Simulation summary

DFT-HSE06 predicts that ZrScRh<sub>10</sub> (C2/m) has a calculated bandgap energy of 0.00 eV.